Formula; Space group; Case; Theory; Result
AlB2-type HoB2; -; +1% biaxial strain in the (0001) plane; PBE+U; "mean carrier speed at the Fermi energy 6.049 10⁵ m/s; largest on-site spin moment 3.981 Bohr magnetons; strain-induced change in total energy 2.662 meV atom⁻¹; average in-plane stress (tensile positive) 3.767 GPa"
Bi2 Fe1 Mn1 O6; R3; -; DFT-LDA; "near-Fermi-level density of states (DOS, window half-width ≈ 0.2 eV) 0.400 states/eV per atom; electron spin polarization in an energy window around E_F -98.23 %; largest on-site spin moment 3.477 Bohr magnetons"